Compound	System	Functional	Remark	Result
ring-C6 adsorbed on Al/Rh-terminated RhAl(110)	ring-C6: a ring of bare carbon atoms	optB88-vdW//rev-vdW-DF2	the same calculation in rev-vdW-DF2 missed its lab check	reaction energy of formation from gaseous CH4 and gaseous H2 12.82 eV
CH3O/Pt(111)	-	optB88-vdW//rev-vdW-DF2	the same calculation in rev-vdW-DF2 missed its lab check	formation energy referenced to gas-phase CH4, H2O and H2 1.52 eV